Relaxed structures from a DFT study of these cases:
- interstitial P in MoSi2 (I4/mmm)
- a neutral Mo vacancy in MoSi2 (I4/mmm)
- P trapped at a vacancy of Mo in MoSi2 (I4/mmm)
- a neutral Si vacancy in MoSi2 (I4/mmm)
- P trapped at a vacancy of Si in MoSi2 (I4/mmm)
- P migration by the interstitial mechanism in MoSi2 (I4/mmm); on the way P takes a site of Si and pushes that atom out

They can include metastable forms, forms that only their symmetry keeps from distorting, and reference structures, such as a clean host or a free molecule. Many lattices were held, and may come from another functional. Learned potentials proposed many of the starting structures, and made any amorphous part.

A supercell (64 Mo, 1 P and 127 Si atoms), relaxed in r2SCAN:
192
Lattice="12.8122 0 -7.8202 0 -12.8122 -7.8202 -12.8122 0 -7.8202" pbc="T T T"
Si -0.001 -9.609 -20.839
Mo -1.603 -11.211 -19.551
Mo 1.602 -11.211 -19.553
Si -3.203 -9.608 -18.262
Si 0 -9.609 -18.263
Si 3.203 -9.61 -18.263
Si -0.001 -6.407 -18.262
Si -7.99 -11.192 -16.92
Si -4.802 -11.208 -16.927
Si -1.601 -11.21 -16.928
Si 1.601 -11.21 -16.931
Si 4.804 -11.21 -16.931
Si 8.007 -11.21 -16.928
Si -4.805 -8.007 -16.928
Si -1.602 -8.007 -16.928
Si 1.601 -8.008 -16.928
Si 4.804 -8.008 -16.928
Si -1.602 -4.805 -16.928
Si 1.599 -4.807 -16.927
Mo -6.406 -9.608 -15.64
Mo -3.203 -9.609 -15.64
Mo 0.001 -9.611 -15.639
Mo 3.203 -9.61 -15.638
Mo 6.404 -9.611 -15.639
Mo -3.204 -6.406 -15.64
Mo 0 -6.407 -15.64
Mo 3.203 -6.405 -15.64
Mo -0.002 -3.204 -15.64
Si -11.209 -11.213 -14.354
Si -8.011 -11.213 -14.354
Si -4.804 -11.21 -14.352
Si -1.603 -11.21 -14.353
Si 1.598 -11.208 -14.355
Si 4.807 -11.208 -14.355
Si 8.008 -11.21 -14.353
Si 11.21 -11.21 -14.352
Si -8.007 -8.007 -14.352
Si -4.803 -8.006 -14.352
Si -1.602 -8.007 -14.353
Si 1.601 -8.007 -14.353
Si 4.804 -8.007 -14.352
Si 8.008 -8.007 -14.352
Si -4.805 -4.805 -14.353
Si -1.604 -4.806 -14.352
Si 1.6 -4.805 -14.352
Si 4.805 -4.805 -14.352
Si -1.603 -1.602 -14.352
Si 1.604 -1.599 -14.354
Si -9.61 -9.608 -13.019
Si -6.406 -9.609 -13.019
Si -3.204 -9.608 -13.018
Si -0.003 -9.606 -13.019
Si 3.203 -9.609 -13.016
Si 6.408 -9.606 -13.019
Si 9.609 -9.608 -13.018
Si -9.61 -6.406 -13.018
Si -6.406 -6.407 -13.018
Si -3.204 -6.406 -13.018
Si -0.001 -6.405 -13.018
Si 3.203 -6.406 -13.018
Si 6.406 -6.405 -13.018
Si 9.609 -6.406 -13.018
Si -6.404 -3.206 -13.019
Si -3.203 -3.204 -13.018
Si -0.001 -3.203 -13.019
Si 3.203 -3.204 -13.019
Si 6.406 -3.203 -13.019
Si -3.204 0 -13.018
Si -0.001 0 -13.019
Si 3.203 0 -13.026
Mo -8.009 -11.211 -11.733
Mo -4.804 -11.211 -11.731
Mo -1.597 -11.21 -11.731
Mo 1.622 -11.231 -11.712
Mo 4.783 -11.231 -11.712
Mo 8.002 -11.21 -11.731
Mo -11.211 -8.007 -11.731
Mo -8.008 -8.007 -11.731
Mo -4.805 -8.007 -11.73
Mo -1.601 -8.009 -11.73
Mo 1.6 -8.012 -11.731
Mo 4.805 -8.012 -11.731
Mo 8.006 -8.009 -11.73
Mo 11.21 -8.007 -11.73
Mo -8.008 -4.8 -11.731
Mo -4.806 -4.803 -11.73
Mo -1.602 -4.804 -11.73
Mo 1.601 -4.805 -11.731
Mo 4.804 -4.805 -11.731
Mo 8.007 -4.804 -11.73
Mo -4.81 -1.602 -11.731
Mo -1.603 -1.601 -11.731
Mo 1.601 -1.601 -11.733
Mo 4.804 -1.601 -11.733
Si -6.407 -9.609 -10.443
Si -3.204 -9.608 -10.442
Si -0.002 -9.608 -10.444
Si 3.203 -9.592 -10.439
Si 6.407 -9.608 -10.444
Si -9.61 -6.408 -10.442
Si -6.406 -6.407 -10.442
Si -3.204 -6.406 -10.442
Si -0.001 -6.405 -10.442
Si 3.203 -6.404 -10.442
Si 6.407 -6.405 -10.442
Si 9.609 -6.406 -10.442
Si -9.61 -3.22 -10.439
Si -6.406 -3.204 -10.444
Si -3.203 -3.204 -10.442
Si 0 -3.203 -10.443
Si 3.203 -3.202 -10.443
Si 6.406 -3.203 -10.443
Si 9.608 -3.204 -10.442
Si -6.39 0 -10.439
Si -3.202 0 -10.442
Si 0 0 -10.443
Si 3.203 0 -10.447
Si 6.405 0 -10.443
Si -1.605 -11.208 -9.107
Si 1.582 -11.192 -9.1
Si -4.805 -8.007 -9.108
Si -1.603 -8.007 -9.108
Si 1.599 -8.005 -9.107
Si 4.806 -8.005 -9.107
Si -8.006 -4.807 -9.107
Si -4.805 -4.805 -9.108
Si -1.602 -4.805 -9.108
Si 1.601 -4.804 -9.108
Si 4.804 -4.804 -9.108
Si 8.007 -4.804 -9.108
Si -11.23 -1.62 -9.1
Si -7.99 -1.62 -9.1
Si -4.802 -1.604 -9.107
Si -1.601 -1.602 -9.108
Si 1.601 -1.602 -9.111
Si 4.804 -1.601 -9.111
Si 8.007 -1.602 -9.108
Si 11.207 -1.604 -9.107
Mo -3.204 -9.609 -7.82
Mo -0.002 -9.608 -7.82
Mo 3.203 -9.613 -7.824
Mo -6.407 -6.407 -7.82
Mo -3.204 -6.406 -7.82
Mo 0 -6.405 -7.82
Mo 3.203 -6.407 -7.82
Mo 6.405 -6.405 -7.82
Mo -9.61 -3.199 -7.824
Mo -6.406 -3.204 -7.82
Mo -3.203 -3.203 -7.82
Mo 0.001 -3.201 -7.819
Mo 3.203 -3.202 -7.817
Mo 6.404 -3.201 -7.819
Mo 9.608 -3.203 -7.82
Mo -9.61 0 -7.845
Mo -6.41 0 -7.824
Mo -3.205 0 -7.82
Mo 0.001 0 -7.817
Mo 3.203 0 -7.828
Mo 6.404 0 -7.817
Mo 9.61 0 -7.82
Si -1.604 -8.006 -6.532
Si 1.6 -8.007 -6.532
Si -4.803 -4.806 -6.532
Si -1.602 -4.805 -6.532
Si 1.601 -4.805 -6.532
Si 4.804 -4.805 -6.532
Si -8.011 -1.599 -6.534
Si -4.804 -1.602 -6.532
Si -1.603 -1.601 -6.532
Si 1.598 -1.604 -6.534
Si 4.807 -1.604 -6.535
Si 8.008 -1.601 -6.532
Si -0.001 -6.407 -5.198
Si -3.204 -3.204 -5.198
Si -0.003 -3.205 -5.199
Si 3.202 -3.203 -5.196
Si -6.406 0 -5.199
Si -3.203 0 -5.198
Si 0 0 -5.196
Si 3.203 0 -5.245
Si 6.406 0 -5.196
Mo -1.601 -4.803 -3.91
Mo 1.601 -4.8 -3.91
Mo -4.804 -1.601 -3.91
Mo -1.597 -1.602 -3.91
Mo 1.622 -1.581 -3.892
Mo 4.783 -1.581 -3.892
P 3.203 0 -2.659
Si -0.002 -3.204 -2.624
Si -3.205 0 -2.622
Si -0.017 0 -2.619
Mo 0.003 0 -0.003
